First-principles data

When Va_Ni⁰ in Ni2UP2 (I4/mmm) (25-atom simulation cell, with respect to the elemental phases) is calculated with TM (remark: doubtful: it includes the strain energy of another functional's geometry), the defect formation energy is 0.94 eV.
When a neutral Zn vacancy (next to 1 Ti and 10 Zn) in TiZn6 (R-3m) (28-atom cell, Zn-rich) is calculated with hybrid DFT (HSE06) (remark: doubtful: it includes the strain energy of another functional's geometry), the defect formation energy is 0.97 eV.
When Va_S⁰ in ZnBaS2O8 (P-3) (36-atom simulation cell, with respect to the elemental phases) is calculated with DFT (r2SCAN), the defect formation energy is 13.74 eV.
When Va_Pt⁰ (site 2 of 4) in GaPt9Mg2 (P4/mmm) (24-atom simulation cell, with respect to the elemental phases) is calculated with OFR2 (remark: doubtful: it includes the strain energy of another functional's geometry), the defect formation energy is 1.52 eV.